optB86b-vdW gives tetragonal Fe2 La1 Si2 [#139] a density of states N(E) averaged over approximately EF ± 0.2 eV of 0.687 states/eV per atom.